Computed values

PBEsol on HSE06 geometries gives the La_Hf–Nb_Hf center in baddeleyite-type hafnium oxide (charge -1, spin 1/2, about C1 symmetry, nucleus: O with 1 Nb at 2.04 Å and 2 Hf at 2.07 to 2.12 Å, 2.04 Å from the atom with the most spin) an isotropic ¹⁷O hyperfine coupling a of 3.81 MHz, an axial ¹⁷O hyperfine coupling b (A∥ = a + 2b) of -3.66 MHz and a net spin on the atom (in its Voronoi cell) of 0.035 electrons.